{"formula": "SrPt2B", "sg": "P6222", "xc": "r²SCAN", "formation energy [eV per atom]": -0.78}
{"formula": "KNa2ScI6", "sg": "R3, rhombohedral", "xc": "r2SCAN+rVV10", "volume [Å³ per atom]": 38.7}
{"formula": "BaSI", "sg": "C2/m, monoclinic", "xc": "HSE06", "calculated band gap [eV]": 2.26}
{"formula": "Sc3ZnGa2", "sg": "P-3m1, trigonal", "case": "(11-20)-oriented surface", "xc": "r²SCAN", "surface energy [J/m²]": 1.35}